Calculated properties

At the ωB97X-D3(BJ) level, an intermediate of the gas-phase ligand exchange Ni(EtCp)2 + AlCl3 → Ni(EtCp)Cl + Al(EtCp)Cl2 (S = 1, with both the original and the newly formed bonds) shows a length of the Ni–C bond that is cleaved in the reaction of 2.34 Å, a Ni–C Mayer BO (bond cleaved in the reaction) of 0.69, a length of the Al–Cl bond that is cleaved in the reaction of 2.20 Å, an Al–Cl Mayer BO (bond cleaved in the reaction) of 0.78, a r(Ni–Cl) for the bond made in the reaction of 2.35 Å and a Mayer bond order of the Ni–Cl bond formed in the reaction of 0.49.